Within r2SCAN meta-GGA, α-Cu7PSe6 is found to have a minimum phosphorus–selenium bond distance d_min of 2.21 angstrom and a minimum copper–selenium bond distance d_min of 2.32 angstrom.

La2CoSb4 in P-4m2 was studied in r2SCAN+rVV10, where its magnitude of the spin contribution to the cobalt magnetic moment in the presence of SOC equals 1.64 μB.